| formula | case | method | remark | log10 of the forward rate constant in s⁻¹ at 200 °C | log10 of the forward rate constant in s⁻¹ at 300 °C | log10 of the forward rate constant in s⁻¹ at 400 °C |
|---|---|---|---|---|---|---|
| reaction Ir(EtCp)(cod)* → Ir(cyclo[C(CHCH3)CHCHCHCH])(cod)* + H* on Ir(111) precovered with 5.6 CO per nm² | 1.61 nm² cell, cod: 1,5-cyclooctadiene | harmonic transition-state theory on rev-vdW-DF2 | this method missed its lab check on clean surfaces' barriers; the barrier may be too high, as the path starts above the reactants' lowest state; only an estimate, as no saddle converged; may be too fast, as any rise to the separated fragments isn't counted | 2.9 | 4.7 | 5.9 |
| the reaction Ni(dmap)2* → Ni(CH3N(CH3)CH2C(CH3)O)(dmap)* + H* on Ni/Si-terminated NiSi(111) precovered with 2.6 N(CH3)2 per nm² | 1.54 nm² cell, dmap: 1-dimethylamino-2-propoxide | harmonic transition-state theory on optB88-vdW//rev-vdW-DF2 | the same calculation in rev-vdW-DF2 missed its lab check on clean surfaces' barriers; the layer rearranges into a higher form than its reference, and a lower one may exist; a lower path, on which other bonds change too, may exist; may be too fast, as any rise to the separated fragments isn't counted | -8.3 | -4.5 | -1.8 |
| reaction Ru(chd)(CO)3* → Ru(chd)(CO)2* + CO* on Al-terminated RuAl(100) precovered with 1.2 chd per nm² | 1.61 nm² cell, chd: 1,3-cyclohexadiene | harmonic transition-state theory on r2SCAN+rVV10//rev-vdW-DF2 | the same calculation in rev-vdW-DF2 missed its lab check on clean surfaces' barriers; the saddle has no imaginary mode on a rigid slab; DFT didn't follow the whole path; may be too fast, as any rise to the separated fragments isn't counted | 3.3 | 4.9 | 6.0 |
| dissociation of adsorbed MoF into adsorbed Mo and F on Si-terminated Mo3Si(110) precovered with 14.8 Si per nm² | cell cross-section 1.35 nm^2 | harmonic transition-state theory on optB88-vdW//rev-vdW-DF2 | the same calculation in rev-vdW-DF2 missed its lab check on clean surfaces' barriers; the surface itself rearranges; the layer has a lower arrangement that the search missed; the barrier may be too high, as the path starts above the reactants' lowest state; the saddle has no imaginary mode on a rigid slab; a lower path, on which other bonds change too, may exist | 4.0 | 5.5 | 6.5 |